First-principles data

## Be$_2$B$_2$O$_5$ (space group Cmc2$_1$)
r2SCAN results
shear modulus: 139 GPa
Young's modulus: 329 GPa

## La$_4$Ga$_6$O$_{15}$ (space group Cm)
r2SCAN results
shear modulus: 52 GPa
Young's modulus: 138 GPa

## Cr$_3$CoBe$_3$B$_2$ (space group P$\bar{6}$2m)
PBEsol results
shear modulus: 129 GPa
Young's modulus: 328 GPa

## MgTi$_2$ZnAl$_4$ (space group Pmmm)
r2SCAN results
shear modulus: 79.8 GPa
Young's modulus: 190 GPa

## HgCdTe$_2$ (space group P3m1)
r2SCAN results
shear modulus: 13 GPa
Young's modulus: 36 GPa

## SeO2 (space group P42/mbc)
r2SCAN+rVV10 results
shear modulus: 15 GPa
Young's modulus: 38 GPa

## GaSbO$_4$ (space group I4$_1$md)
r2SCAN results
shear modulus: 110 GPa
Young's modulus: 283 GPa

## MgAlSiP$_3$ (space group C222)
r2SCAN results
shear modulus: 42 GPa
Young's modulus: 109 GPa

## Mg$_3$Rh$_4$Al (space group I4$_1$/amd)
r2SCAN results
shear modulus: 78 GPa
Young's modulus: 200 GPa

## W$_3$Mo (space group Pm$\bar{3}$n)
r2SCAN results
shear modulus: 136 GPa
Young's modulus: 356 GPa

## Sr$_6$Ge$_5$N$_2$ (space group Pmmn)
r2SCAN+rVV10 results
shear modulus: 35 GPa
Young's modulus: 85 GPa

## WFeSi (space group F$\bar{4}$3m)
r2SCAN results
shear modulus: 136 GPa
Young's modulus: 347 GPa

## Hf7Ni3 (space group P63mc)
r2SCAN results
shear modulus: 41 GPa
Young's modulus: 110 GPa

## TmCuZnS$_3$ (space group R3m)
r2SCAN+rVV10 results
shear modulus: 38 GPa
Young's modulus: 99 GPa

## GaSbS$_4$ (space group I$\bar{4}$)
r2SCAN+rVV10 results
shear modulus: 13 GPa
Young's modulus: 33 GPa

## ErBiO4 (space group P2/c)
r2SCAN results
shear modulus: 37 GPa
Young's modulus: 103 GPa

## Y$_2$Cu$_9$Zn$_8$ (space group R$\bar{3}$m)
r2SCAN results
shear modulus: 54 GPa
Young's modulus: 140 GPa

## Na$_2$VO$_2$F (space group C2/m)
r2SCAN+U results
shear modulus: 67 GPa
Young's modulus: 165 GPa

## CuAl3SiAs4Te (space group P1)
r2SCAN results
shear modulus: 42 GPa
Young's modulus: 105 GPa

## Zr$_3$NbBe$_2$B$_6$ (space group P6/mmm)
r2SCAN results
shear modulus: 218 GPa
Young's modulus: 492 GPa

## Pt2SbTe2 (space group P63/mmc)
r2SCAN+D4 results
shear modulus: 34 GPa
Young's modulus: 88 GPa

## HfTiN$_2$ (space group P6$_3$/mmc)
r2SCAN results
shear modulus: 188 GPa
Young's modulus: 457 GPa

## Sc2AlC (space group P63/mmc)
r2SCAN results
shear modulus: 62 GPa
Young's modulus: 151 GPa

## Sc3P2S (space group P-3m1)
r2SCAN results
shear modulus: 72 GPa
Young's modulus: 175 GPa

## Mg$_3$Sc$_4$O$_8$ (space group R$\bar{3}$m)
r2SCAN results
shear modulus: 102 GPa
Young's modulus: 249 GPa

## Ti$_3$N$_5$ (space group P4/nmm)
r2SCAN results
shear modulus: 59 GPa
Young's modulus: 142 GPa

## Dy3BiO3 (space group P-1)
r2SCAN results
shear modulus: 35 GPa
Young's modulus: 90 GPa

## LiH (space group P6$_3$/mmc)
r2SCAN results
shear modulus: 22 GPa
Young's modulus: 54 GPa
measured: LiH (Fm-3m): shear modulus 36.5 GPa (polycrystal, 298 K, 7Li isotope, Voigt average of single-crystal constants, ultrasound), Young's modulus 76 GPa (polycrystal, 298 K, 7Li isotope, ultrasound)

## BaMo$_3$S$_3$ (space group P6$_3$/m)
r2SCAN results
shear modulus: 34 GPa
Young's modulus: 88 GPa

## Ca$_2$YN$_2$ (space group R$\bar{3}$m)
r2SCAN results
shear modulus: 21 GPa
Young's modulus: 56 GPa

## Mg$_4$Cu$_{20}$CdZn$_{15}$ (space group R$\bar{3}$m)
r2SCAN results
shear modulus: 41 GPa
Young's modulus: 111 GPa

## AlMoO$_3$ (space group P6$_3$/mmc)
r2SCAN+U results
shear modulus: 89 GPa
Young's modulus: 234 GPa